Simulation summary

NbB2 (P63/mmc), on the lattice of WB2; DFT-r2SCAN; mean NN distance 1.921 Å; average nearest-neighbor distance at the 10-coordinate Nb site 2.343 Å
Ag2Al2NiRu3 (P4/mmm), in the Ru3Ir2NiAl2 lattice; DFT-PBEsol; mean NN distance 2.565 Å; average nearest-neighbor distance at the 12-coordinate Ag site 2.749 Å
K2LiScBr6 (I4/m), +1.5% biaxial strain in the (001) plane, other dimensions held; DFT-HSE06; mean NN distance 2.829 Å; distance from bromine to the closest atom in its first coordination shell 2.660 Å; maximum distance from Br to its first-shell neighbors 2.850 Å
BeCd3Se2Te2 (Pmm2), in the BeHg3Se2Te2 lattice; DFT-r2SCAN; mean NN distance 2.617 Å; average nearest-neighbor distance at the 4-coordinate Cd site 2.739 Å
As3In5S3 (Pmm2), (010)-plane biaxial strain: +3.6%, cell clamped out of plane; DFT-HSE06; mean NN distance 2.541 Å; distance from sulfur to the closest atom in its first coordination shell 2.401 Å; maximum distance from S to its first-shell neighbors 2.599 Å
Al4CoCu2 (C2/m), (001)-plane biaxial strain: +3%, cell clamped out of plane; DFT-r2SCAN; mean NN distance 2.570 Å; distance from copper to the closest atom in its first coordination shell 2.620 Å; maximum distance from Cu to its first-shell neighbors 2.857 Å
C4Hf2MoNb3 (P3m1), in the Ti2Nb3MoC4 lattice; DFT-PBEsol; mean NN distance 2.133 Å; average distance from the Hf site to the atoms in its nearest-neighbour shell 2.220 Å
Mg3Nb6O11 (P-3m1), (10-10)-plane biaxial strain: +1.5%, cell clamped out of plane; DFT-HSE06; mean NN distance 2.059 Å; distance from magnesium to the closest atom in its first coordination shell 2.010 Å; maximum distance from Mg to its first-shell neighbors 2.110 Å
AsGaIn5N5 (Cm), (001)-plane biaxial strain: +2%, cell clamped out of plane; DFT-r2SCAN; mean NN distance 2.185 Å; distance from gallium to the closest atom in its first coordination shell 2.047 Å; maximum distance from Ga to its first-shell neighbors 2.153 Å
S2Ta, nanosheet, uniaxial strain of -2.4% in the sheet plane, transverse to the shortest primitive vector; DFT-r2SCAN; mean NN distance 2.451 Å; distance between the outermost atomic planes 3.115 Å; distance from tantalum to the closest atom in its first coordination shell 2.451 Å; maximum distance from Ta to its first-shell neighbors 2.476 Å; in-plane lateral strain 0.906 %
AsFeIr (P-62m), in the FeCoAs lattice; DFT-PBEsol; mean NN distance 2.275 Å; average nearest-neighbor distance at the 12-coordinate Ir site 2.559 Å
Ru6W (C2/m), in the WMo6 lattice; DFT-r2SCAN; mean NN distance 2.656 Å; average nearest-neighbor distance at the 8-coordinate Ru site 2.752 Å
Bi3Ga4Sb (R3m), +3.38% [1-100]/[0001] shear strain; DFT-r2SCAN; mean NN distance 2.705 Å
Ga5InP6 (Pmm2), +1.5% [100]/[010] shear strain; DFT-PBEsol; mean NN distance 2.367 Å; distance from indium to the closest atom in its first coordination shell 2.497 Å; maximum distance from In to its first-shell neighbors 2.521 Å
Ag2As4Ca3Sn2 (P-3m1), in the Ca3Ag2Sn2P4 lattice; r2SCAN+rVV10; mean NN distance 2.724 Å; average distance from the As site to the atoms in its nearest-neighbour shell 2.736 Å
CdMg2MnSeTe3 (Pm), in the Mg2CdHgSeTe3 lattice; DFT-HSE06; mean NN distance 2.716 Å; average nearest-neighbor distance at the 4-coordinate Mn site 2.739 Å